Calculated properties

r2SCAN+rVV10 gives the (101) Be1 Sb2 Sn1 surface in I-42d (terminated by a half-occupied layer of Sb over Sn) a direction-averaged surface stress (tensile positive) of 1.4 N/m.